[r2SCAN+rVV10] layered Ruddlesden-Popper perovskite Ca2ZrO4, at equilibrium lattice parameters (remark: not checked against measurements): energy relative to 1 perovskite CaZrO3 + 1 rock-salt CaO = 302.7 meV per formula unit